Crystal; Space group; System; experiment; Method; Calculated band gap [eV]
ordered Li2RhAl0.25Ga0.75; P-43m; -; -; WC; 0.0
SiTe (silicon monotelluride); Cmc21; -; SiTe (amorphous): optical gap 1.24 eV (mobility edge to mobility edge transition, pump-probe reflectivity); HISS+SOC; 1.2
Pb3GeSe4; Pm; -; -; HISS+SOC; 0.4
PtAgCu2; I4/mmm; (100) surface, 8.0 Å film; -; r²SCAN; 0.0
MgTiZn; P4/nmm; -; -; r²SCAN; 0.0
SnInCuSe4; Imma; -; SnInCuSe4 (tetragonal): band gap 0.71 eV; HSE06; 0.7
HfZr5RuS; P1; -; -; HSE06; 0.0
Rh4FeSi2 (10-11); R-3m; 6.9 Å thick film; -; HSE06; 0.0
ScYGe2 (010); Pmc21; 16.7 Å thick film; -; HSE06; 0.0
RhSr6Sb2; -; (10-10) slab, approximately 8 Å thick, indexed in the ordered unit cell, with Ca on the outermost Sr sites; -; HSE06; 0.0
Pt2Ag3; R-3m; (10-11) surface, 7.2 Å film; -; optB88-vdW; 0.0
IrSr2Ba2S6; R32; -; -; LDA; 0.0
RhBa2H5; I4mm; -; -; mTASK; 1.3
PdRhSrP2 (100); I-4m2; 8.3 Å thick film; -; PBEsol; 0.0
Sc3Sb2S; P-3m1; -; -; optB88-vdW; 0.0
AgInTe2 (silver indium telluride); Pna21; -; AgInTe2 (chalcopyrite, I-42d): band gap 0.96 eV; PBEsol; 0.2